Computed values

compound	space group	system	method	remark	ΔEB(C 1s) w.r.t. perfect bulk (initial-state approx., 1 atom, 1.1 Å from defect center) [eV]	ΔEB(C 1s) w.r.t. perfect bulk (initial-state approx., 1 atom, 2.1 Å from defect center) [eV]	ΔEB(C 1s) w.r.t. perfect bulk (initial-state approx., 1 atom, 2.2 Å from defect center) [eV]	ΔEB(C 1s) w.r.t. perfect bulk (initial-state approx., 1 atom, 2.8 Å from defect center) [eV]	ΔEB(C 1s) w.r.t. perfect bulk (initial-state approx., 1 atom, 2.9 Å from defect center) [eV]	C 1s binding-energy shift from the defect-free crystal in the initial-state approximation (average of 2 atoms 3.1 Å from the defect center) [eV]
4H-SiC	P63mc	interstitial H, 4H polytype, charge +1	DFT-r2SCAN	such values missed their lab check	1.63	0.59	0.57	0.42	0.41	0.51